Computed values

1. orthorhombic ordered Ba0.125Sr0.125Ca0.75Se in Imm2, orthorhombic: HSE06 excess enthalpy over a mechanical mixture of Imma BaCa3Se4 and Imma SrCa3Se4 3.784 meV atom⁻¹